Simulation summary

formula & symmetry & method & remark & energy of mixing from TiC and TiO in the Fm-3m structure [meV/atom] \\
\hline
Ti$_4$CO$_3$ & Pm$\bar{3}$m, cubic & DFT-PBEsol & doubtful: the cell and its end members may not have kept one structure & -85.97 \\